Computed values

## MgAl2Se4 (R-3m)
DD-RSH-CAM with spin-orbit coupling results
calculated difference between the lowest direct and fundamental band gaps (E_dir − E_g) in DD-RSH-CAM: 0.00 eV

## C2PdTh2 (I4/mmm)
DFT-r2SCAN results
Allen-Dynes logarithmic average frequency ω_ln calculated with the r2SCAN functional: 30.9 meV
λ⟨ω²⟩ (r2SCAN): 415 meV²